[Boltzmann equation in PET-MAD, on a structure that the potential relaxed and DFT didn't] As2Ge7Zn (space group No. 119), temperature: 300 (remark: without scattering by electrons): average lattice thermal conductivity at 300 K from the Boltzmann transport equation with a machine-learned potential = 27.03 W/(m·K), lattice contribution to the thermal conductivity at 300 K, maximum over all directions (Boltzmann transport, machine-learnt potential) = 30.36 W/(m·K), lattice thermal conductivity along the least conductive direction at 300 K (BTE, machine-learned potential) = 20.38 W/(m·K), lattice thermal conductivity anisotropy ratio κ_max/κ_min at 300 K (BTE, machine-learned potential) = 1.49, Tr(κL)/3 of the isotope-pure crystal at 300 K from the phonon Boltzmann equation with an ML interatomic potential = 29.01 W/(m·K), BTE-calculated a-axis lattice thermal conductivity κL at T = 300 K using a machine learning potential (MLP) = 30.36 W/(m·K)
[r2SCAN, intrinsic part, bands filled at 300 K] Ta9IrSb2 (space group P42/mmc): intrinsic spin Hall conductivity calculated with r²SCAN = -1071 ħ/e S/cm, SHC for spin along the spin-current direction (r2SCAN) = 219 ħ/e S/cm